Computed values

crystal; functional; energy change on segregation from the bulk [eV]; change in n-type Schottky barrier height [eV]
B_Si at the a-Ni0.50Si0.50/Si contact (plane 4, site 1, 4 Si neighbours, sample 4); HSE06 + spin-orbit coupling; -0.22; 0.634
substitutional Al on Ge site 2, coordinated by 3 Ti, 2 Ge and 1 Si, in atomic layer 1 of the Si0.5Ge0.5/amorphous Ti0.50(Si,Ge)0.50 interface (sample 10); r2SCAN (unrelaxed, cells: 4, k points: 2); -0.17; 0.120